First-principles data

Task: estimate the r2SCAN meta-GGA result for crystalline IrPt on amorphous ZrO2 with 7 O/nm² between them (remark: a learned potential made the glass; this method failed its lab check).
Answer: effective work function 6.150 eV

Q: What does r²SCAN+rVV10 with HSE06 band edges give for rhombohedral TiNb3O6(10-11) on a tetragonal Ba3SiO5(112) substrate?
A: The valence-band offset (TiNb3O6 minus Ba3SiO5) is 1.53 eV and the conduction-band offset (TiNb3O6 minus Ba3SiO5) is -2.06 eV.

Q: What does r²SCAN+rVV10 with HSE06 band edges give for cubic SrS(100) on a cubic InP(100) substrate?
A: The valence-band offset (SrS minus InP) is -1.23 eV and the conduction-band offset (SrS minus InP) is 0.80 eV.

Q: What does dielectric-dependent PBE0 give for Si covered by amorphous Zn0.6La0.4O1.2 (remark: a learned potential made the glass; this method failed its lab check)?
A: The computed insulator band gap is 4.307 eV.

Task: estimate the r²SCAN with HSE06 band edges result for ZrGe deposited on 4H-SiC(000-1) (remark: this method failed its lab check).
Answer: Φ_Bn 1.23 eV and Φ_Bp 1.91 eV

Task: estimate the r2SCAN meta-GGA result for PdGe deposited on InGaAs2(110).
Answer: interface energy 0.72 J/m2

Q: What does r²SCAN+rVV10 give for cubic FeRh(100)/orthorhombic Zn2SnO4(001) [spinel (100)]?
A: The minimum interfacial distance is 1.95 Å.

Q: What does r2SCAN meta-GGA give for Rh2Si deposited on Si(110), with segregated Sr?
A: The interface energy is -0.17 J/m2.

Q: What does HSE06 hybrid DFT give for cubic InAs(110) on a zinc-blende ZnTe(110) substrate (remark: this method missed its lab check)?
A: The conduction-band offset (InAs minus ZnTe) is -1.64 eV.

Task: estimate the r²SCAN+rVV10 result for Pnma TiSi(001) on Cmc21 Ag2GeS3(100).
Answer: minimum interfacial distance 2.19 Å and interfacial dipole -1.48 eV

Q: What does r²SCAN+rVV10 with HSE06 band edges give for an orthorhombic SrRuO3(100)/trigonal BaMg2Sb2(10-11) Schottky contact (remark: this method failed a lab check: a barrier's change between two metals on one substrate)?
A: The Φ_Bn is 1.10 eV and the Φ_Bp is 0.07 eV.

Task: estimate the r²SCAN with HSE06 band edges result for Ti3Pt deposited on BAs(001) (remark: this method failed its lab check).
Answer: Φ_Bn 0.94 eV and Φ_Bp 0.82 eV

Q: What does r²SCAN with HSE06 band edges give for Zr2Ni deposited on H-terminated diamond(100) (remark: this method failed its lab check)?
A: The Φ_Bn is 3.92 eV and the Φ_Bp is 1.37 eV.

Task: estimate the r2SCAN meta-GGA result for Al3Ca on amorphous Al2O3 (remark: a learned potential made the glass).
Answer: separated-electrode WF 2.688 eV and W_sep (unrelaxed) 1.601 J/m2

Q: What does r²SCAN+rVV10 give for hexagonal Nb4AlC3(0001)/rhombohedral MoS2(0001)?
A: The minimum interfacial distance is 2.55 Å and the interfacial dipole is -0.27 eV.

In the lab, the interface of SiC with Si3N4 shows a valence band offset of 0.6 eV (SiC's edge is the higher, film, 6H-SiC (0001) with graphene interlayer, XPS).
Q: What does r²SCAN with HSE06 band edges give for amorphous Si3N4 on 4H-SiC(0001) (remark: this method missed its lab check)?
A: The valence band offset (VBO, barrier for holes) is 0.09 eV and the IPE barrier Φ_e is 3.68 eV.